First-principles data

| Formula | System | Theory | Remark | Result |
|---|---|---|---|---|
| formation of 2 H* from surface-bound H2 on the (211) facet of Rh with CH2CHCH2 already adsorbed at an areal density of 2.8 nm⁻² | slab area 1.07 × 10⁻¹⁴ cm² per cell | rev-vdW-DF2 | the barrier may be too high, as the path starts above the reactants' lowest state | H···H distance in the TS, breaking bond 1.12 Å; ν_imag of the transition state (magnitude, slab frozen) 633 cm-1; net Bader charge of the adsorbate at the transition state -0.02 e; zero-point energy correction to the forward activation energy -0.06 eV |
| formation of 2 H* from surface-bound H2 on the (0001) facet of Ru with CO already adsorbed at an areal density of 5.9 nm⁻² | slab area 1.02 × 10⁻¹⁴ cm² per cell | rev-vdW-DF2 | - | H···H distance in the TS, breaking bond 1.20 Å; ν_imag of the transition state (magnitude, slab frozen) 789 cm-1; net Bader charge of the adsorbate at the transition state -0.11 e |